Computed values

## Yb-doped rocksalt GaN with 25% of the cation sites substituted, stress-free, one quasi-random Ga36Yb12N48 cell
HSE06 on r²SCAN+rVV10 geometries results
remark: not checked against measurements; 4f levels left out
valence-band maximum relative to that of the wurtzite phase, aligned at the anions: 0.55 eV
CBO with respect to the wurtzite phase (anion-aligned, positive if higher than in wurtzite): 0.04 eV

## α-quartz silica (space group P3₂21), complex formed by Si-site Ge and interstitial O, charge +2, spin 1, about C1 symmetry, nucleus: Si with 4 O at 1.55 to 1.93 Å, 2.77 Å from the atom with the most spin
DD-PBE0 on HSE06 geometries results
Voronoi atomic spin population ρ: 0.018 electrons

## the gas-phase dissociation Mo(CO)2(PH3) → Mo(CO)(PH3) + CO
PBE0-D3(BJ)//ωB97X-D3(BJ) results
remark: not checked against measurements; a ground state's spin is unsure
bond dissociation energy at 0 K: 2.68 eV

## bare ruthenium(0001), reaction [C5H14NSi]* + HfCpCl3 → Cl* + [C5H14NSi]Hf(C5H5)Cl2* (HfCpCl3 = trichloro(cyclopentadienyl)hafnium) at a full inhibitor layer of (dimethylamino)trimethylsilane (bound by SiMe3(NMe2) → SiC5H14N* + ½ H2; 1.9 per nm²), 1.57 nm² cell, gas at 10 Pa
transition-state theory on optB88-vdW//r²SCAN+rVV10 results
remark: not checked against measurements; an unconfirmed saddle; with estimated vibrations
log10 of the surface reaction rate constant relative to the adsorbed state, k in s⁻¹, T = 250 °C: 0.7

## amorphous oxide with a metal composition of In:Ga:Zn = 2:1:1, O vacancy (charge +1; the missing O was bonded to 2 In and 2 Zn; nearest metals Zn at 2.2 Å, In at 2.2 Å, In at 2.3 Å, Zn at 2.5 Å and Zn at 3.5 Å)
HSE06 on r²SCAN geometries results
remark: not checked against measurements; a learned potential made the glass; it may ionize in a larger cell; this form is never the stable one in HSE06
RMS field spread σB of the whole In, Ga and H EPR hyperfine pattern about its center of gravity: 175.4 mT
rms width of the whole ESR spectrum from In, Ga and H hyperfine coupling with the dominant nucleus omitted: 99.3 mT
fractional spin participation ratio in a supercell of approximately 170 atoms: 0.105

## amorphous InGaZnO4 of low density (4.75 g/cm³), O atom (bonded to 1 In, 1 Ga and 1 Zn; 3.20 Å from the defect) at interstitial H (charge -1; as H on metal; nearest metals In at 1.9 Å, In at 1.9 Å, Ga at 3.2 Å, Ga at 3.2 Å and Zn at 3.3 Å)
HSE06 on r²SCAN geometries results
remark: such values missed their lab check; a learned potential made the glass; usually not the lowest form at this charge; includes a lasting rearrangement of the glass
C_Q (e²qQ/h) of ¹⁷O: 5.30 MHz

## Si(OEt)4 adsorbed on hydroxylated monoclinic HfO2(-111), with 2.3 terminal OH, 2.3 bridging OH and 2.3 H2O per nm², coverage 0.76 per nm², intact
r²SCAN+rVV10 results
distortion energy of the surface on adsorption: 0.33 eV
deformation energy of the adsorbate: 0.36 eV
interaction energy between the deformed adsorbate and the deformed surface: -2.08 eV
nonlocal dispersion component of E_ads: -0.83 eV

## surface reaction Ti(N(CH₃)₂)2Cl₂(ads) + AlH₂(ads) → Ti(N(CH₃)₂)2Cl(ads) + AlH₂Cl(ads) on aluminum-terminated γ-TiAl(110)
r²SCAN+rVV10//rev-vdW-DF2 results
remark: the same calculation in rev-vdW-DF2 missed its lab check; the slab's lower magnetic state isn't used
E_act vs. separately adsorbed reactants: 0.59 eV

## gaseous LuF3⁺, doublet, cation of: lutetium trifluoride
ωB97X-D3(BJ) results
harmonic normal-mode frequency no. 1 of 6 counted from the lowest: 100 cm⁻¹
harmonic normal-mode frequency no. 2 of 6 counted from the lowest: 115 cm⁻¹
harmonic normal-mode frequency no. 3 of 6 counted from the lowest: 329 cm⁻¹
harmonic normal-mode frequency no. 4 of 6 counted from the lowest: 341 cm⁻¹
harmonic normal-mode frequency no. 5 of 6 counted from the lowest: 545 cm⁻¹
harmonic normal-mode frequency no. 6 of 6 counted from the lowest: 680 cm⁻¹

## diamond cubic Si (space group Fd-3m), interstitial C next to interstitial H, charge +1, Cs symmetry, local vibrational mode: the 3rd highest of 7, a bend or wag of H across its bond to C
RPBE at r²SCAN's lattice results
vibrational wavenumber in the harmonic approximation using a cell with 64 sites and a single k point: 930 cm⁻¹

## beta-silicon nitride, N-site O, charge -2, spin 1/2, on the N site with 3 Si at a mean 1.74 Å, about C1 symmetry, nucleus: O with 2 Si at 1.65 to 1.68 Å, part of the defect, 1.65 Å from the atom with the most spin
DD-PBE0 on HSE06 geometries results
remark: this charge is never the stable one
¹⁷O A_iso: -6.43 MHz
anisotropic part b of the ¹⁷O hyperfine interaction (A∥ = a_iso + 2b): -7.96 MHz
¹⁷O NQCC: -2.83 MHz
Voronoi atomic spin population ρ: 0.051 electrons

## polar orthorhombic (Pca21) Hf0.5Zr0.5O2 with Al on 3.12% of the cation sites, Sc on 3.12% of the cation sites and compensating vacancies on 1.56% of the O sites, stress-free, one quasi-random Hf15Zr15AlScO63 cell
DFT-PBEsol results
remark: not checked against measurements
mean high-frequency relative permittivity: 5.22

## gas-phase dissociative electron attachment e⁻ + AlF3(py) → AlF2(py)⁻ + F, py: pyridine
B2GP-PLYP-D3(BJ)//ωB97X-D3(BJ) results
remark: not checked against measurements; a ground state's spin is unsure
thermodynamic threshold (T = 0 K): 6.23 eV

## ordered Hf₀.₅Zr₀.₅O₂ (space group Pc), Hf-site Al, polar orthorhombic phase, Hf and Zr in alternate (001) planes, charge 0, spin 1/2, about C1 symmetry, nucleus: Zr with 7 O at 2.01 to 2.40 Å, 2.4 Å from the atom with the most spin
PBEsol on HSE06 geometries results
remark: a lower, rearranged state exists; the isotropic part is numerically unsure by about 3 MHz; the isotropic part lacks core polarization
isotropic ⁹¹Zr HFCC: 3.68 MHz

## sp²-bonded amorphous BN, reaction B-N + NH3 → B-NH2 + H-N of one molecule with one B-N bond, at one 1.51 Å bond picked for a low transition state and for a low product, with the attacked B bonded to 3 N, and the leaving N to 3 B at angles of 105° and 135° to the bond
r²SCAN on r²SCAN+rVV10 geometries results
remark: barely checked against measurements; the glass is a bond-switching model; probably about 0.2 eV too low, to judge by coupled cluster on molecules; the highest of 2 saddles
transition state energy ETS (referenced to the free gas and pristine glass): -0.34 eV

## rhodium aluminide (RhAl) (space group Pm3̄m), Rh-site vacancy
DFT-r2SCAN results
remark: not checked against measurements
activation volume for migration: 6.4 Å3
Vineyard attempt frequency: 45 THz
imaginary mode frequency at the transition state (absolute value): 4.0 THz

## gas-phase dissociative ionization e⁻ + CH2=C=O → CO⁺ + CH2 + 2 e⁻, parent molecule: ketene
B2GP-PLYP-D3(BJ)//ωB97X-D3(BJ) results
remark: this method's mean absolute error is over its lab check's limit
thermodynamic threshold (T = 0 K): 17.41 eV

## gaseous WHCl5, name: pentachlorohydridotungsten
ωB97X-D3(BJ) results
net atomic charge of tungsten in the Hirshfeld scheme: 0.53 e
net atomic charge of hydrogen in the Hirshfeld scheme: -0.02 e
lowest Hirshfeld (stockholder) charge at any one chlorine centre: -0.11 e
highest Hirshfeld charge on any Cl atom: -0.05 e

## copper substituted for tungsten at the (112)[11̄0] symmetrical tilt grain boundary in C11b-structured WSi₂, one solute atom per 0.82 nm²
DFT-PBEsol results
remark: not checked against measurements
free-surface minus interface segregation energy per solute atom (Rice-Wang, negative = embrittling), with the most stable site on either fracture surface: -2.09 eV

## oxidation of the Si-Si bond in the silicon cluster model Si(SiH₃)₂(OH)-SiH₃ by aqueous H₂O₂/HF, 3 further explicit waters, etchant at 1 mol/L, its parts already together, one-step oxidation
PBE0-D3(BJ)/SMD//B3LYP-D4 results
remark: this method missed its lab check; the change with temperature is unreliable
log10 of the Eyring rate constant per bond (s⁻¹) at 80 °C and 1 M preassociated etchant: -2.2

## diffusion of the pair of substitutional S and a vacancy on Al sites in bulk L12 Al3Sc
RPBE results
remark: not checked against measurements
diffusion barrier: 1.23 eV

## amorphous Ga-Zn oxide (Ga:Zn = 1:1), O atom (bonded to 3 Ga at 1.83 to 2.00 Å), defect-free, quenched sample 1
r²SCAN with semicore states results
remark: such values missed their lab check; a learned potential made the glass
C_Q (e²qQ/h) of ¹⁷O: 5.76 MHz

## *SiH₂Cl₂ → *SiHCl₂ + *H over Mo(321)
optB88-vdW//rev-vdW-DF2 results
remark: the same calculation in rev-vdW-DF2 missed its lab check; it probably has a faster way to split; the saddle is mainly another motion than the bond's breaking; further bonds break past the saddle
activation barrier relative to the adsorbed reactant: 0.10 eV
transition-state energy referenced to the vapor-phase reactant: -0.77 eV

## N-for-O substitution in amorphous In-Ga oxide with 1 In to every 5 Ga, at an O site originally bonded to Ga at 1.83 Å, Ga at 1.85 Å, In at 2.13 Å
DFT-r2SCAN results
remark: a learned potential made the glass; not checked against measurements, and a related check on crystals missed; a single hole may be bound too weakly; one site in one model
(+/0) thermodynamic transition level below the conduction band edge: 1.55 eV
(0/-) thermodynamic transition level below the conduction band edge: 0.73 eV
(+/0) thermodynamic transition level above the valence band edge: 0.60 eV
(0/-) thermodynamic transition level above the valence band edge: 1.42 eV

## CsCl-type NiAl(110) with one C adatom per surface cell, 93 Å² surface cell
DFT-r2SCAN results
mean Al-C bond length between added atoms and substrate: 2.13 angstrom
mean Ni-C bond length between added atoms and substrate: 1.81 angstrom

## gas-phase reaction RuI4 → RuI3 + I
PBE0-D3(BJ) results
remark: not checked against measurements
BDE_298: 163.9 kJ mol⁻¹
ΔrS(298 K, 1 bar): 164 J/(mol K)

## CH3C(CH2)OH adsorbed on Si-terminated CoSi2(111)
detailed balance with unit sticking on r²SCAN+rVV10//rev-vdW-DF2 results
remark: the same calculation in rev-vdW-DF2 missed its lab check on binding energies
log10(kd/s⁻¹) for desorption at 200 °C: 6.6
log10(kd/s⁻¹) for desorption at 300 °C: 8.3
log10(kd/s⁻¹) for desorption at 400 °C: 9.5

## amorphous-phase AlF₃, reaction Al* + 3 F* + Sn(acac)2(g) → Al vacancy + AlF2(acac)(g) + SnF(acac)(g) at a top Al atom (originally bonded to 5 F), 1.39 nm² cell
HSE06-D3(BJ)//r²SCAN+rVV10 results
remark: r2SCAN+rVV10 missed its lab check on which materials etch; one site of one small amorphous model
energy of the overall reaction per atom removed: 2.51 eV

## amorphous oxide with a metal composition of In:Ga:Zn = 1:4:1, O atom (bonded to 2 Ga and 2 Zn; 2.46 Å from the defect) at an O vacancy holding one H (charge -1; as H on metal; the missing O was bonded to 3 Ga; nearest metals Ga at 1.8 Å, Ga at 2.0 Å, Ga at 2.3 Å, In at 2.8 Å and Ga at 2.9 Å)
LAK on r²SCAN geometries results
remark: such values missed their lab check; a learned potential made the glass; metals trap two of the electrons, and in HSE06 such forms are almost never as stable as charge +1; includes a lasting rearrangement of the glass
C_Q (e²qQ/h) of ¹⁷O: 3.04 MHz

## gaseous IrF(CO)⁻, doublet, anion of: carbonylfluoroiridium
ωB97X-D3(BJ) results
vibrational zero-point energy: 0.278 eV
lowest harmonic vibrational frequency: 107 cm⁻¹
maximum harmonic wavenumber ν̃_max: 1974 cm⁻¹

## gas-phase reaction Mo(NMe2)4 → Mo(NMe2)3 + NMe2
ωB97M(2)//PBE0-D3(BJ) results
remark: not checked against measurements
BDE_298: 315.8 kJ mol⁻¹

## gas-phase dissociative ionization e⁻ + W(NtBu)(NMe2) → W(NMe2)⁺ + NtBu + 2 e⁻
PBE0-D3(BJ)//ωB97X-D3(BJ) results
remark: not checked against measurements; a ground state's spin is unsure
thermodynamic threshold (T = 0 K): 11.53 eV